Compound & Space group & Case & Functional & Remark & Result \\
\hline
aqueous cleavage of the Ge-H bond of Ge(GeH3)3-H (a cluster model of germanium) by HF with H3O⁺ & - & 3 extra explicit H2O, [preassociated etchant] = 1 M, direct route, no adduct & B3LYP-D4/C-PCM & this method missed its lab check; ωB97M-V's barriers for Ge and SiGe are far above those from measured etch rates & ΔG(lower → upper point) at T = 25 °C using the barrier-determining pair from ωB97M-V 128.0 kJ mol⁻¹ \\
Zn-segregated Cu(111)/wz-AlN(000-1) coincidence interface, N-terminated & - & 1 solute per 0.72 nm², 13:9 surface unit cell match, twist angle 13.9°, AlN strain -2.2% and -2.2% & RPBE & the same calculation in r2SCAN missed its lab check; an idealized interface, with no sites tried inside the AlN; the cell's two interfaces act on each other across the thin layer; the conductor would break within itself first; the fracture surfaces are metastable & Rice-Wang embrittlement energy per solute atom, signed negative for embrittlers and positive for cohesion enhancers, solute ending up on the Cu fracture surface 0.20 eV \\
Ta substituting for Ir at the Σ3 (111)[1-10] symmetric tilt grain boundary in CsCl-type IrAl & - & one solute atom per 0.62 nm² & RPBE & not checked against measurements; the fracture surfaces are metastable & effect of solute on work of separation, per solute atom, Rice-Wang (positive = cohesion-enhancing, negative = embrittling), ground-state solute site on either fracture surface -1.47 eV \\
gas-phase Cp protonolysis CpRh(CH2=CHCH=CH2) + CH3CH2OH → Rh(CH2CHCHCH2)(CH3CH2O) + CpH & - & - & transition-state theory with Eckart tunneling on PW6B95-D3(BJ)//ωB97X-D3(BJ) & the same calculation in ωB97M-V missed its lab check on rates & decadic logarithm of the reaction rate constant in cm³ per molecule per second at 100 °C in the high-pressure limit -34.8; decadic logarithm of the reaction rate constant in cm³ per molecule per second at 200 °C in the high-pressure limit -30.6; decadic logarithm of the reaction rate constant in cm³ per molecule per second at 300 °C in the high-pressure limit -27.8; decadic logarithm of the reaction rate constant in cm³ per molecule per second at 400 °C in the high-pressure limit -25.8 \\
Ga7AlAs8 & F-43m & N on As's site, an ordered alloy, on the 16e site with 1 Al + 3 Ga neighbours at a mean 2.45 Å & DD-RSH-CAM & - & shortest N–Al bond length, q = 0 1.95 angstrom; distance of the N atom from the lattice site, charge 0 0.03 angstrom \\
amorphous InGaZnO_x (In/Ga/Zn molar ratio 5/1/6) & - & In atom (bonded to 5 O; 2.23 Å from the defect) at an O vacancy holding two H (charge +2; as one H on metal and a hydroxyl; the missing O was bonded to 1 In and 2 Zn; nearest metals Zn at 1.9 Å, Zn at 2.0 Å, In at 2.2 Å, Zn at 2.7 Å and Zn at 3.1 Å) & LAK on r²SCAN geometries & such values missed their lab check, which had only other elements; a learned potential made the glass & quadrupole coupling constant C_Q of ¹¹⁵In -316 MHz \\
amorphous InGaZnO_x (In/Ga/Zn molar ratio 1/3/2) & - & O atom (neighbours Ga at 1.90 Å (which has 4 O), Zn at 2.10 Å (4 O), In at 2.22 Å (5 O), In at 2.26 Å (6 O); 2.76 Å from the defect) at an O vacancy (charge +2; the missing O was bonded to 2 In, 1 Ga and 1 Zn; nearest metals Zn at 2.2 Å, In at 2.3 Å, In at 2.3 Å, Ga at 2.9 Å and Ga at 3.2 Å) & HSE06 ΔSCF on r²SCAN geometries & not checked against measurements; a learned potential made the glass; without the cell's charged background, about 0.2 eV higher per unit of positive charge & O 1s core-level binding energy shift relative to the O average in the defect-free film 0.10 eV \\
AsGa & - & Ag_Ga defect, charge -1, spin 1/2, about C1 symmetry, nucleus: Ga with 4 As at 2.43 to 2.47 Å, 2.43 Å from the atom with the most spin & DD-PBE0 on HSE06 geometries & sensitive to the k-mesh; the isotropic part lacks core polarization & Fermi contact term for ⁶⁹Ga -22.1 MHz; ⁶⁹Ga anisotropic hyperfine parameter b (A∥ = a + 2b) 2.29 MHz \\
activated complex through which ReCl5 and BH3 exchange ligands in the gas phase to form ReHCl4 and BH2Cl & - & S = 1 pathway, step 1 of 2 & ωB97X-V & - & Re–Cl distance (bond broken in the reaction) 2.24 angstrom; MBO of the Re–Cl bond that breaks in the reaction 1.04; B–H distance (bond broken in the reaction) 1.20 angstrom; MBO of the B–H bond that breaks in the reaction 0.90; r_Re–H (bond formed during the reaction) 2.93 angstrom; rhenium-hydrogen bond order from Mayer analysis for the bond that the reaction forms 0.07 \\
wurtzite ZnO & P63mc & Cu on Zn's site next to Li on Zn's site, charge -1, spin 1/2, about Cs symmetry, nucleus: Cu with 4 O at 1.86 to 2.02 Å, part of the defect and with the most spin & PBEsol on HSE06 geometries & - & spin-up minus spin-down electron count in the atom's Voronoi cell 0.590 electrons \\
baddeleyite-type HfO2 & - & W_Hf-V_O associate, charge 0, spin 1, on the O site with 4 Hf at a mean 2.20 Å, about C1 symmetry, nucleus: Hf with 7 O at 2.04 to 2.27 Å, 3.33 Å from the atom with the most spin & r²SCAN on HSE06 geometries & hardly checked against measurements for such a metal; the isotropic part lacks core polarization & isotropic hyperfine coupling constant of ¹⁷⁷Hf 5.98 MHz; ¹⁷⁷Hf anisotropic hyperfine parameter b (A∥ = a + 2b) 0.25 MHz \\
clean GaN(10-10) & - & ordered monolayer of the thiol C10H5F17S (R-SH → RS* + H*, R = 1H,1H,2H,2H-perfluorodecyl, H* on a surface anion), molecular coverage 3.04 nm⁻², 1 per periodic cell & r²SCAN+rVV10 on rev-vdW-DF2 geometries & this kind of calculation missed its lab check; such changes were mostly too negative & work function shift ΔΦ on coating (vacuum-level step, excluding band bending) 0.21 eV \\